Simulation summary

| compound | symmetry | case | functional | remark | result |
|---|---|---|---|---|---|
| CuGeP2 | - | (110) film, about 8 Å thick (on the ordered crystal's own axes), with As for the outermost P | r2SCAN meta-GGA | - | density of states N(E) averaged over approximately EF ± 0.2 eV 0.296 states/eV per atom |
| Zr2Co2Al | Immm | - | r2SCAN meta-GGA | - | calculated band gap Eg 0.00 eV |
| 2H-SnS2 | P-3m1 | sheet, 2 layers | PBEsol+D3(BJ) | - | reciprocal of the direction-averaged inverse hole effective mass 0.427 m_e |
| Zr4NbPd3 | P4/mmm | (110) surface, 12.0 Å film | HSE06 hybrid DFT | - | calculated band gap Eg 0.00 eV |
| CsLiHgTe2 | I-4m2 | Sb(Hg) center, substitution level 1/5 | HSE06 hybrid DFT | doubtful: it includes the strain energy of another functional's geometry | energy of substitution 1.77 eV |
| Zr8N2O | C2/m | - | HSE12s | - | calculated band gap Eg 0.00 eV |
| ScPt2Sn | P63/mmc | Pt(i)[0] center, simulation box of 32 atoms | HSE06 hybrid DFT | - | density of states N(E) averaged over approximately EF ± 0.4 eV 0.304 states/eV per atom |
| B4P2AsSb(010) surface | Cm | slab thickness = 5.0 Å | HSE06 hybrid DFT | - | EA 5.20 eV |
| V15Ru | Pm-3m | v(V)[0] center (site 2 of 4), simulation box of 32 atoms | vdW-DF2 | - | density of states N(E) averaged over approximately EF ± 0.4 eV 1.409 states/eV per atom |
| Zn5SSe3Te(11-20) surface | R3m | slab thickness = 8.0 Å | HSE12 | doubtful: it includes the strain energy of another functional's geometry | surface energy σ 0.31 J/m² |
| HgGa4Sb4Se | R3m | Ge substituting for Ga (site 4 of 4), 1 in 16 | HSE06 hybrid DFT | - | calculated energy gap between occupied and unoccupied states 0.000 eV |
| Au5Sn4(001) surface | I4/m | slab thickness = 6.1 Å | r2SCAN meta-GGA | doubtful: the k-mesh, or the interpolation on it, may be too coarse | work function φ 4.58 eV |
| perovskite RbCaH3 | - | Y(Ca) center, substitution level 1/8 | HSE06 hybrid DFT | doubtful | total spin moment ms of the cell 0.250 μB; maximum spin magnetic moment on a single atom 0.085 μB |
| Nb4VSn2(10-11) surface | R-3m | slab thickness = 8.0 Å | r2SCAN meta-GGA | - | calculated band gap Eg 0.00 eV |
| MgCd3Zn2S6 | P31m | - | r2SCAN+D4 | - | electron effective mass m* 0.20 m_e |
| ordered SnS1.25Te0.75 | P3m1 | V(Sn)[0] center (site 1 of 4), simulation box of 36 atoms | rVV10 | - | density of states N(E) averaged over approximately EF ± 0.4 eV 0.389 states/eV per atom |
| ilmenite-type ZnTiO3(10-11) surface | - | slab thickness = 4.2 Å | HSE06 hybrid DFT | - | EA 2.47 eV |
| As2S5 | C2/c | I(S) center (site 2 of 3), substitution level 1/20 | r2SCAN+D3(BJ) | - | mean nearest-neighbor distance dNN of the dopant site 2.545 angstrom; relative change in mean atomic volume 6.144 % |
| Hf3TiIn | Cmcm | - | r2SCAN meta-GGA | - | lattice parameter along the a axis 4.153 angstrom; length of lattice vector b 22.96 angstrom; cell parameter along the c axis 4.402 angstrom; volumetric mass density 11.05 g/cm^3; mean NN distance 2.994 angstrom; shortest interatomic distance 2.959 angstrom |
| Mg2LaPt2(100) surface | I4/mmm | slab thickness = 8.1 Å | DFT (PBEsol) | - | surface energy σ 1.17 J/m² |
| Pb3Sn3Se2Te4 | Cm | Pb(Te)[0] center (site 2 of 4), simulation box of 36 atoms | r2SCAN meta-GGA | - | avg. 1NN radial relaxation around the defect (+ outward, − inward) -0.054 angstrom; largest host-atom relaxation distance 0.295 angstrom |
| PdNi5 | P-62m | (10-10) surface, 15.1 Å film | r2SCAN meta-GGA | doubtful: it includes the strain energy of another functional's geometry | surface energy σ 2.22 J/m² |
| Sn4PtS8Se2 | Cm | sheet, 2 layers | optB88-vdW | doubtful: the reference from which the result counts may be unsound | ionisation energy 6.55 eV |
| InGaAlN3 | Cc | Hg(In) center, substitution level 1/6 | r2SCAN meta-GGA | - | total spin moment ms of the cell 1 μB; maximum spin magnetic moment on a single atom 0.478 μB |
| NbVO5(010) surface | P21/m | slab thickness = 3.7 Å | N12 | - | ionisation energy 7.01 eV |
| Sc5Pd4Si6 | C2/m | Mg(Sc) center (12-fold site), substitution level 1/10 | r2SCAN+D3(BJ) | - | density of states N(E) averaged over approximately EF ± 0.4 eV 0.321 states/eV per atom |
| Pt5AgSi | P4/mmm | Ga substituting for Si, 1 in 4 | rMS-RPBEl | - | density of states N(E) averaged over approximately EF ± 0.4 eV 0.748 states/eV per atom |
| Mg2Pd3Sb | P-3m1 | - | DFT-LDA | doubtful: it includes the strain energy of another functional's geometry | E_f -0.65 eV per atom |
| Cd4ZnS4Te | R3m | - | r2SCAN meta-GGA | - | lattice parameter along the a axis 4.171 angstrom; cell parameter along the c axis 51.66 angstrom |
| Rb2Na3Br5 | C2/m | (010) surface, 8.9 Å film | DFT (PBEsol) | - | ionisation energy 5.52 eV |
| In2AlPSb2 | Cm | Si(Al) center (next to 2 P and 2 Sb), substitution level 1/6 | r2SCAN meta-GGA | - | lattice parameter along the a axis 14.40 angstrom; length of lattice vector b 4.405 angstrom; cell parameter along the c axis 12.28 angstrom; average distance from the dopant site to its 4 nearest neighbors 2.549 angstrom; relative change in mean atomic volume -0.149 % |
| HfGe(100) surface | Cmcm | slab thickness = 9.3 Å | r2SCAN+D3(BJ)+SOC | - | work function φ 4.34 eV |